| Crystal | System | Method | Remark | log10[uptake rate on Ru(0001) / uptake rate on SiOCH] at 150 °C | log10[uptake rate on Ru(0001) / uptake rate on SiOCH] at 250 °C | log10[uptake rate on Ru(0001) / uptake rate on SiOCH] at 350 °C |
|---|---|---|---|---|---|---|
| pristine Ru(0001) against a methylated amorphous SiO2 model of SiOCH bearing 2.8 Si-CH3 and 1.4 OH groups per nm² | initial uptake of dicarbonyl(cyclopentadienyl)(ethyl)ruthenium with no inhibitor, gas-phase precursor at a pressure of 10 Pa | transition-state theory on rev-vdW-DF2//r2SCAN+rVV10 (no better than guessing on published processes) | this method missed its lab check on sticking probabilities; first steps on ideal surfaces, not a film's selectivity; one patch of a glass that a learned potential made; the slab may have a lower form; this approach missed its lab check on selectivity; uptake on Ru(0001) may be too high | 14.3 | 11.8 | 10.4 |